compound, symmetry, case, functional, result
monoclinic YZn2Si2, C2/m, -, LDA+SOC, density of states within about 0.2 eV of the Fermi energy 0.331 states/eV per atom
orthorhombic Mn3Ni2, Immm, -, HSE06 hybrid DFT, density of states within about 0.2 eV of the Fermi energy 0.344 states/eV per atom; spin polarization near EF -29.08 %; largest local spin magnetic moment μ_spin 4.265 μ_B
Hf2CS, R3m, -, OFR2, density of states within about 0.2 eV of the Fermi energy 0.109 states/eV per atom
tetragonal Nb4CN, I-4m2, -, DFT (PBEsol), density of states within about 0.2 eV of the Fermi energy 0.764 states/eV per atom; Voigt–Reuss–Hill shear modulus 83.62 GPa; VRH-averaged elastic modulus E 221.9 GPa; elastic stiffness c11 417.9 GPa; elastic stiffness c12 180.3 GPa; elastic stiffness c13 135.4 GPa
B2 NiAl, Pm-3m, +1.5% shear strain between [110] and [001], r2SCAN meta-GGA, density of states within about 0.2 eV of the Fermi energy 0.406 states/eV per atom; mean carrier speed at the Fermi energy 7.108 10⁵ m/s; E_strain 1.175 meV atom⁻¹; tangential stress 2.131 GPa
orthorhombic Ta2NbSi, Ama2, -, WC, density of states within about 0.2 eV of the Fermi energy 1.117 states/eV per atom
tetragonal ScRuCoP2, I-4m2, -, AM05, density of states within about 0.2 eV of the Fermi energy 0.447 states/eV per atom
trigonal Co2In3, P-3m1, -, DFT-LDA, density of states within about 0.2 eV of the Fermi energy 0.882 states/eV per atom; spin polarization near EF -32.85 %; largest local spin magnetic moment μ_spin 0.446 μ_B